Simulation summary

- single gas-phase pair of neutral Si and Ga atoms, energetically most favorable electronic state identified: scalar-relativistic r²SCAN ΔE from the lowest to the next-lowest electronic configuration found at R = 1.1 Å 0.37 eV, ΔE from the lowest to the next-lowest electronic configuration found at R = 1.2 Å 0.72 eV, ΔE from the lowest to the next-lowest electronic configuration found at R = 1.6 Å 0.96 eV, ΔE from the lowest to the next-lowest electronic configuration found at R = 1.8 Å 0.14 eV, ΔE from the lowest to the next-lowest electronic configuration found at R = 2 Å 0.45 eV, ΔE from the lowest to the next-lowest electronic configuration found at R = 2.2 Å 0.89 eV
- decomposition of adsorbed SiH2OC(CF3)(CHC(CF3)(O)) to adsorbed hfac and SiH2 on Ru(0001), hfac: hexafluoroacetylacetonate: optB88-vdW//rev-vdW-DF2 (remark: the same calculation in rev-vdW-DF2 missed its lab check) transition-state energy relative to the adsorbed reactant 0.37 eV
- bare CoSi2(111) slab whose topmost trilayer is Si–Co–Si, surface Si atom (bonded to 3 Co and 3 Si, and to S of the adsorbate; level with the adsorbate-free surface's top heavy atom) beside reacted SF4 (split into FS (on Co and Si) and 3 × F (on Si)), θ = 0.91 nm⁻²: r²SCAN on r²SCAN+rVV10 geometries (remark: other products may be lower) ground-state Bader charge of Si 0.92 e, Bader atomic charge q(Si) in the core-hole final state, hole charge counted -0.10 e
- monoclinic hafnium oxide (space group No. 14), Ir at an interstitial site, spin-polarized, total moment 0 μB at charge state +3 and 1 μB at charge state +2: hybrid DFT (HSE06) ΔQ (+3/+2) 4.37 amu^½ Å, maximum ionic displacement between the +3 and +2 charge states 0.52 Å
- amorphous indium-zinc oxide (2:1 In:Zn), O atom (bonded to 4 In; 3.04 Å from the defect) (the lower in coupling of 2 such) at an O vacancy holding two H (charge +2; as one H on metal and a hydroxyl; the missing O was bonded to 4 In; nearest metals In at 2.1 Å, In at 2.2 Å, In at 2.7 Å, In at 3.1 Å and In at 3.5 Å): LAK on r²SCAN geometries (remark: such values missed their lab check; a learned potential made the glass) ¹⁷O QCC (C_Q) -2.30 MHz
- carbon (C) (space group No. 227), sheared along [11-2] on (111) with all other stress components relaxed to a constant 2 GPa hydrostatic tension, stress and strain in excess of their hydrostatic values: DFT (r2SCAN) strain perpendicular to the slip plane at a shear strain of 21% 1.6 %, strain perpendicular to the slip plane at a shear strain of 24.5% 2.0 %, strain perpendicular to the slip plane at a shear strain of 28% 2.5 %, strain perpendicular to the slip plane at a shear strain of 30.2% 2.8 %, strain perpendicular to the slip plane at a shear strain of 31.5% 2.9 %, strain perpendicular to the slip plane at a shear strain of 32.4% 3.0 %
- rutile tin dioxide (space group No. 136), H at an interstitial site: HSE06 + a hydrogenic model with r²SCAN's band mass (remark: the host's gap may be too narrow) (+/0) donor level above the valence band 2.84 eV, (+/0) donor level below the conduction band 0.03 eV
- bilayer of α-In2Se3-type Ga2Se3 (fourfold side down) in AbBcA BcCaB stacking, stacking notation starts at the bottom, capitals mark anions: optB86b-vdW (remark: not checked against measurements; rough, as the gap is nearly or fully closed) calculated Eg 0.1 eV
- amorphous 1:4:1 indium-gallium-zinc oxide, Ga atom (bonded to 4 O; 3.90 Å from the defect) at interstitial H (charge -1; as a hydroxyl; nearest metals Ga at 2.4 Å, Ga at 2.5 Å, In at 2.6 Å, Ga at 2.7 Å and In at 2.9 Å): DFT (r2SCAN) (remark: such values missed their lab check; a learned potential made the glass; metals trap two of the electrons, and in HSE06 such forms are almost never as stable as charge +1; includes a lasting rearrangement of the glass) NQCC C_Q for Ga-71 21.7 MHz, asymmetry ηQ of the quadrupole coupling tensor 0.48
- clean Si(001)-2×1 with rebonded SB steps, reaction SiH2Cl2(g) → SiHCl2* + H* (dissociative adsorption) at two neighbouring rebonded atoms at a step's foot (bare Si and bare Si), 4.73 nm² cell: HSE06-D3(BJ)//r²SCAN+rVV10 (remark: not checked against measurements; a structure isn't fully relaxed; the steps were kept buckled, though a level form with spins is lower in some methods) reaction energy with the separated reactants as the zero of energy, to the product -2.67 eV
- Ruddlesden-Popper Sr2TiO4 with 4 Sr replaced by Ca per 4 formula units, most stable of the configurations tested, unstressed P-421m structure: DFT (PBEsol) (remark: not checked against measurements) lowest zone-center optical phonon frequency of the 28-atom cell without LO-TO splitting 66 cm⁻¹, ω_max(Γ) (optical modes, 28-atom cell, no LO-TO splitting) 814 cm⁻¹
- Mo(HCl)NCl* on the Mo/N-terminated β-Mo2N(001) surface: optB88-vdW//rev-vdW-DF2 (remark: the same calculation in rev-vdW-DF2 missed its lab check) formation energy ΔEf with respect to solid molybdenum and gaseous HCl, NH3 and H2 -1.73 eV
- beta-Si3N4 (space group P63/m), interstitial Rh, net spin 1 μB at charge -2 and 0 μB at charge -3: DD-r²SCAN + one-dimensional multiphonon theory with HSE06 coupling (remark: one charge is never the lowest (negative U); the same atoms are lower as another defect; the repulsion is overstated; such values missed their lab check badly, and real capture can be far faster) direct non-radiative multiphonon capture cross-section for electrons at room temperature, defect initially in charge state -2 7.3e-20 cm²
- Al3Pt2 (space group No. 164), Pt_Al-V_Al pair: PBEsol + transition-state theory with r²SCAN vibrations (remark: the same calculation in r2SCAN missed its lab check on diffusion in compounds; its lowest form is 2 × Al vacancy plus Pt interstitial; a lower path may exist) base-10 logarithm of the c-axis defect diffusivity in cm²/s at 300 °C -12.8
- second transition state in the aqueous cleavage of the Si-C bond of Si(CH2SiH3)2(OH)-CH2SiH3 (a cluster model of SiC or SiCO) by F⁻, 3 further explicit waters, etchant at 1 mol/L, associative path; at this point: Si-C breaks and H transfer: ωB97M-V/SMD//B3LYP-D4 WBI of the Si–C bond to the leaving group 0.17, IAO atomic charge at the Si centre 1.70 e, q_IAO(leaving C) -1.20 e
- SiC (space group P63mc), Sn on Si's site at the Si core of the basal 90° Shockley partial, 4H polytype, Burgers vector 1/3⟨1-100⟩, line along ⟨11-20⟩, glide plane (0001), core structure: glide set, with the double-period reconstruction, one defect per 12.3 Å of line: DFT (r2SCAN) (remark: this method missed its lab check in Si) dislocation binding energy for a Fermi level 0.48 eV above the valence band maximum, positive if attractive 0.95 eV, dislocation binding energy for a Fermi level 2.4 eV above the valence band maximum, positive if attractive 0.95 eV
- fluorine-on-oxygen substitutional defect in In2O3 (amorphous), charge -1, as a fluoride ion, with two electrons trapped near it, with F bonded to In at 2.14 Å, In at 2.42 Å, In at 2.60 Å: DFT (r2SCAN) (remark: a learned potential made the glass; in a larger cell the conduction band may take its electrons) largest harmonic vibrational wavenumber with only the defect atoms free to move 340 cm⁻¹, atoms-in-molecules (AIM) charge on that fluorine atom -0.81 e
- the reaction Al(Me-amd)(C2H5)* → Al(C2H5)* + Me-amd* on Al-terminated θ-CuAl2(001), Me-amd: N,N'-dimethylacetamidinate: RPBE//rev-vdW-DF2 (remark: the saddle has no imaginary mode on a rigid slab; DFT didn't follow the whole path) transition-state energy relative to the adsorbed reactant 0.94 eV
- solid C10H24Cl2N6Si (SMILES CN(C)C(=N[Si](Cl)(Cl)N=C(N(C)C)N(C)C)N(C)C), molecular crystal, space group P21/c, 4 formula units per primitive cell, hypothetical packing copied from the Ge analogue: r²SCAN-D4//rev-vdW-DF2 (remark: the same calculation in rev-vdW-DF2 missed its lab check on differences between like compounds) vibrationless sublimation energy Δ_subE at 0 K 126.1 kJ/mol, ΔH_subl at 298 K (est., static energy less 2RT) 121.2 kJ/mol, D4 contribution to ΔE_sub (static) 73.9 kJ/mol
- amorphous 1:3:2 indium-gallium-zinc oxide, O atom (bonded to 1 In and 3 Zn; 3.01 Å from the defect) at an O vacancy holding two H (charge 0; as two H on metals; the missing O was bonded to 2 Ga and 1 Zn; nearest metals Ga at 1.7 Å, Zn at 2.0 Å, Ga at 2.0 Å, Ga at 3.1 Å and In at 3.4 Å): DFT (r2SCAN) (remark: such values missed their lab check; a learned potential made the glass) ¹⁷O QCC (C_Q) 2.28 MHz, asymmetry ηQ of the quadrupole coupling tensor 0.42
- the gas-phase dissociative electron attachment e⁻ + Al(C5Me5)Me → Al(C5Me5) + CH3⁻: PBE0-D3(BJ)//ωB97X-D3(BJ) (remark: not checked against measurements) thermochemical threshold Eth(0 K) 1.25 eV
- Al(CH3CH(CH2)CH3)3Cl adsorbed on Al-terminated RuAl(100): rev-vdW-DF2 net charge of the adsorbed species by Bader analysis -1.06 e, ΔΦ_ads at an area of 1.61 nm² per adsorbate 0.42 eV, ω_max of the adsorbate (harmonic) 3013 cm⁻¹
- Al9Sr5 (space group No. 166), geometry optimized at the r²SCAN level: PBEsol + Boltzmann transport with a constant mean free path (remark: the same calculation in r2SCAN missed its lab check; so anisotropic that a polycrystal's value can lie far from the mean) weak-field ordinary Hall coefficient at 295 K with the magnetic field along the a axis 3.70 ×10⁻¹⁰ m³/C, ordinary Hall resistivity per unit field ρH/B at 295 K for weak B along c (negative for electron-like conduction) 3.06 ×10⁻¹⁰ m³/C, 295 K ordinary Hall coeff. (low field, avg. over directions, − for electrons, + for holes) 3.48 ×10⁻¹⁰ m³/C
- attack of HF(aq) that breaks the Si–N bond of Si(NHSiH3)(NH2)2-NHSiH3 (a cluster representing silicon nitride), 3 added explicit waters, c(etchant) = 1 mol/L, associative path instead of the lowest path located: LC-ωPBE-D3(BJ)/SMD//B3LYP-D4 (remark: this method missed its lab check; ωB97M-V's Si-N barriers are far below those from measured etch rates) free energy of activation ΔG_act (25 °C, max. rise from reactants or any prior minimum) 61.7 kJ/mol